Calculated properties

With HSE06 on r2SCAN geometries, we obtain for an Sb atom inserted into amorphous AlN (q = +3 e, Fermi level in mid-gap, arithmetic mean over the global-minimum sites of the cells) (remark: not checked against measurements; a learned potential made the glass) a solution energy (against a free Sb atom) of 1.61 eV.
Calculations on the gas-phase ligand exchange YCp3 + AlCl3 → YCp2Cl + AlCpCl2 with ωB97X-D3(BJ) yield a reaction entropy at 298 K and 1 bar of 59.2 J/(mol K) and a zero-point contribution to the reaction enthalpy of -1.2 kJ/mol.
Calculations on the clean Ta-terminated θ-TaN(0001) surface with an adsorbed Sb_4 cluster (lowest-energy geometry found, no chemical reaction with the support) with r2SCAN+rVV10 (remark: this method missed its lab check; a much lower form may have been missed; a larger cell may hold a lower, longer shape; the program warned about an electronic state; the slab's magnetism may be an artefact; the heaped form may be barely stable, or a saddle) yield a binding energy per atom against isolated adatoms (positive if bound) of -0.10 eV, an energy to detach one atom as an isolated adatom of -0.11 eV and a binding energy per atom against free atoms (positive if bound) of 5.00 eV.
With RPBE//rev-vdW-DF2, we obtain for the reaction Rh(Cp)* + H* → Rh* + CpH* on Rh(100) (remark: only an estimate, as no saddle converged) an activation barrier from the separately adsorbed reactants of 2.15 eV.
With HISS, we obtain for the V_Ga-H complex near the interface of Al2O3 on GaN(0001) (Al2O3/GaN interface 1, gallium-polar (0001) orientation of the GaN, 0.8 Å into the GaN) (remark: one site in one model; the same calculation in HSE06 missed its lab check) a transition level above valence band of GaN (-1/-2) of 2.24 eV.
With DFT (LDA), we obtain for a bilayer of MoSSe (S-Mo-Se from the bottom) on MoSSe (Se-Mo-S from the bottom) in AbA BcB stacking (under a vertical pressure of 1 GPa, sites lettered from the bottom, anions in capitals) (remark: not checked against measurements) an interlayer spacing between the facing atomic planes of 2.743 Å, an electrostatic potential step (vacuum above minus below) of -118.7 mV, an interlayer shear mode of rigid layers of 26.7 cm-1, an interlayer breathing mode of rigid layers of 41.8 cm-1, a splitting of the top two valence bands at K of 125 meV and a mean electrostatic potential at the upper layer's atoms minus the lower's of -115.5 mV.
Calculations on the band of the symmetric Ge-H stretch of GeH3 bonded to Ge (one mode per cell) at the reacting site after the step GeH4(g) → GeH3* + H* (at two bonded surface atoms (bare Ge and bare Ge)) on otherwise hydrogen-terminated Si(110) surface (in-plane cell area of 1.3 nm²) with rev-vdW-DF2 (remark: the product may have lower forms) yield a harmonic wavenumber of 2032 cm-1.
With DFT-r2SCAN, we obtain for a Ga atom (bonded to 4 O; 3.75 Å from the defect) at interstitial H (charge -1; as a hydroxyl; nearest metals Ga at 2.4 Å, Ga at 2.5 Å, In at 2.6 Å, Ga at 3.0 Å and Ga at 3.1 Å) in amorphous InGaO_x (In/Ga = 1/5) (remark: not checked against measurements; a learned potential made the glass; metals trap two of the electrons, and in HSE06 such forms are almost never as stable as charge +1; without the cell's charged background, about 0.2 eV higher per unit of positive charge; with the core hole its sign may differ) an initial-state Ga 1s binding-energy shift (relative to its element's mean in the defect-free film) of -0.15 eV and an initial-state Ga 1s binding-energy shift (relative to the same atom without the defect) of 0.05 eV.
Calculations on an O atom (neighbours Ga at 1.86 Å (which has 4 O), Zn at 2.03 Å (4 O), Zn at 2.11 Å (4 O), In at 2.27 Å (6 O)) in amorphous In-Ga-Zn oxide (In:Ga:Zn = 1:3:2) (defect-free, quenched sample 8, 1 eV broadening, energy scale calibrated to ZnO's measured peak) with LAK with a full core hole on r2SCAN geometries (remark: not checked against measurements; a learned potential made the glass) yield a peak cross-section of the O K-edge absorption (1st of 2 peaks) of 1.60 Mb and a peak cross-section of the O K-edge absorption (2nd of 2 peaks) of 0.38 Mb.
With DFT (LDA), we obtain for PtSSe(S-Pt-Se)/HfS2 in AbC AbC stacking, PtSSe on top and its atoms listed from the bottom (atomic planes listed from the bottom, A/B/C for anions, layers strained to share one in-plane unit cell) (remark: not checked against measurements) an interlayer spacing between the facing atomic planes of 2.636 Å, an electrostatic potential step (vacuum above minus below) of 488.8 mV, an interlayer shear mode of rigid layers of 22.8 cm-1 and an interlayer breathing mode of rigid layers of 33.6 cm-1.
With LAK on r2SCAN geometries, we obtain for a Zn atom (bonded to 3 O at 1.87 to 1.96 Å) in amorphous GaZnO_x (Ga/Zn = 1/2) (defect-free, melt-quenched sample 5) (remark: such values missed their lab check; a learned potential made the glass) a quadrupole coupling C_Q of ⁶⁷Zn of 49.1 MHz.
Calculations on the splitting of surface-bound SiH3CH3 into surface-bound SiH2CH3 and one hydrogen adatom on the Si termination of C54-TiSi2(111) precovered with CH3CH(CH3)O at an areal density of 4.4 nm⁻² (in-plane cell area 1.36 nm²) with harmonic transition-state theory on r2SCAN+rVV10//rev-vdW-DF2 (remark: the same calculation in rev-vdW-DF2 missed its lab check on clean surfaces' barriers; the layer has a lower arrangement that the search missed; the saddle has no imaginary mode on a rigid slab; the surface itself rearranges; counts from the reactant's rearranged layer; the top may be too high, as its layer is in a higher form than the reactant's; the search may have missed a lower arrangement of the layer; may be too fast, as any rise to the separated fragments isn't counted; a reactant or product has no intact minimum) yield a log10 of the reaction probability per collision from the gas (300 °C, if the layer doesn't block it) of -13.8.
Calculations on an O atom (neighbours In at 2.04 Å (which has 4 O), In at 2.13 Å (5 O), In at 2.16 Å (6 O)) in underdense amorphous InGaZnO4 of density 5.53 g/cm³ (pristine, quenched model 7, 1 eV broadening, energies calibrated against the measured ZnO peak) with r2SCAN with half a core hole (remark: such values missed their lab check; a learned potential made the glass) yield a peak energy of the O K-edge absorption (5th of 6 peaks) of 543.1 eV and a peak energy of the O K-edge absorption (6th of 6 peaks) of 546.2 eV.
With RPBE//rev-vdW-DF2, we obtain for the reaction Ru(hfac)2(CO)2* → Ru(CF3C(O)CC(CF3)O)(hfac)(CO)2* + H* on Ru(0001) precovered with 13.2 Al per nm² (1.59 nm² cell, hfac: hexafluoroacetylacetonate) (remark: the surface itself rearranges; an adsorbed state may be short-lived; the barrier may be too high, as the path starts above the reactants' lowest state; the layer rearranges into a higher form than its reference, and a lower one may exist; the search may have missed a lower arrangement of the layer) an activation barrier from the adsorbed reactant of 1.99 eV.
With optB86b-vdW, we obtain for a bilayer of GaSe-type Ga2SeTe (Te-Ga-Ga-Se from the bottom) on GaSe-type Ga2SeTe (Se-Ga-Ga-Te from the bottom) in AbbA AbbA stacking (stacking sequence read from the bottom up, capital letters denote anions) (remark: not checked against measurements; sensitive to the choice of valence shells) an energy relative to AbbA BccB stacking of 81.36 meV per unit cell and an interlayer spacing between the facing atomic planes of 4.177 Å.
With rev-vdW-DF2, we obtain for the Zn(C2H5)2* → Zn(C2H5)* + C2H5* step on acac-precovered Mo(110) (2.3 acac nm⁻²) (1.75 nm² cell, acac: acetylacetonate) (remark: the layer has a lower arrangement that the search missed) a Zn-C distance in the transition state (breaking bond) of 2.37 Å, a magnitude of the transition state's imaginary frequency (rigid slab) of 151 cm-1, a net Bader charge on the adsorbate in the transition state of -0.31 e and a zero-point correction to the forward barrier of -0.02 eV.
Calculations on Mo(i) in gallium mononitride (charge +1, spin 1/2, about C3v symmetry, nucleus: Ga with 4 N at 1.92 to 2.00 Å and 1 Mo at 2.69 Å, 2.69 Å from the atom with the most spin, mean of 3 alike) with DD-PBE0 on HSE06 geometries yield a net spin on the atom (in its Voronoi cell) of 0.005 electrons.
With rev-vdW-DF2, we obtain for Ir in place of one Al atom 5.7 Å below the Al-terminated NiAl(100) surface (remark: this method missed its lab check on pure metals; the clean slab may be magnetic) a substitution energy (Ir taken from solid Ir, Al returned to solid Al) of 1.41 eV.
Calculations on a Ga atom (bonded to 4 O; 3.34 Å from the defect) at an O vacancy holding one H (charge -1; as H on metal; the missing O was bonded to 3 Ga; nearest metals Ga at 1.6 Å, Ga at 1.7 Å, Ga at 2.2 Å, Ga at 3.2 Å and Ga at 3.3 Å) in amorphous GaZnO_x (Ga/Zn = 5/1) with DFT-r2SCAN (remark: not checked against measurements; a learned potential made the glass; metals trap two of the electrons; without the cell's charged background, about 0.2 eV higher per unit of positive charge; with the core hole its sign may differ) yield an initial-state Ga 1s binding-energy shift (relative to its element's mean in the defect-free film) of -0.03 eV and an initial-state Ga 1s binding-energy shift (relative to the same atom without the defect) of -0.08 eV.
With HSE06 on r2SCAN+rVV10 geometries, we obtain for polar orthorhombic (Pca21) HfO2 with Sn on 6.25% of the cation sites ((001) film at -2% biaxial strain, one quasi-random Hf30Sn2O64 cell, uniform polarization reversal with oxygen crossing the cation planes, through Pbcm) a calculated band gap (at the transition state) of 5.51 eV.
Calculations on the polar Pca2₁ phase of Hf0.5Zr0.5O2 with 6.25 cat.% Tb and compensating vacancies on 1.56% of O sites (zero external stress, one Hf15Zr15Tb2O63 SQS supercell, one domain, index 1 for the long axis and 3 for the polar axis, pointing along P relative to fluorite) with r2SCAN+rVV10 (remark: not checked against measurements) yield a piezoelectric constant d33 of -2.6 pm/V, a piezoelectric constant d31 of -1.7 pm/V, a piezoelectric constant d32 of -2.8 pm/V, a piezoelectric constant d15 of -2.3 pm/V, a piezoelectric constant d24 of 7.5 pm/V and a piezoelectric constant d33,f of a clamped film (along c) of -4.04 pm/V.
Calculations on W(i) in zinc-blende Si0.5Ge0.5 (an ordered alloy, charge +1, spin 1/2, about C3v symmetry, nucleus: Si with 4 Ge at 2.40 to 2.51 Å and 1 W at 2.44 Å, 2.44 Å from the atom with the most spin, mean of 3 alike) with r2SCAN on HSE06 geometries (remark: sensitive to the k-mesh) yield a net spin on the atom (in its Voronoi cell) of 0.019 electrons.
Calculations on gaseous AlH2(OH2) (name: aquadihydridoaluminium) with G0W0@ωB97X-D3(BJ)//ωB97X-D3(BJ) (remark: not checked against measurements) yield a binding energy of occupied level 7 (counted from the highest, with levels of like energy grouped) of 17.8 eV, a binding energy of occupied level 8 (counted from the highest, with levels of like energy grouped) of 21.2 eV and a binding energy of occupied level 9 (counted from the highest, with levels of like energy grouped) of 34.8 eV.
Calculations on a lone Mo adatom at a square-microfaceted A step on Pd(111) with DFT-PBEsol (remark: the same calculation in r2SCAN+rVV10 missed its lab check on metal adatoms; functionals disagree on its spin; one such structure, met by chance) yield an adsorption energy from the free atom, once it has entered or rearranged the surface of -7.232 eV.